With r2SCAN, we obtain for monoclinic Ti₃ScN₃ [Cm] a volume of 11.4 Å³ per atom. Calculations on monoclinic CdCu₂GeTe₂S₂(100) surface [C2] with r2SCAN yield an ionization potential of 4.89 eV. With r2SCAN, we obtain for Ta2OsC3 [P-62m] a formation energy of -0.08 eV per atom. Calculations on triclinic BF₁₃SOC₂(010) surface [P1] with r²SCAN+D4 yield a surface energy of 0.06 J/m².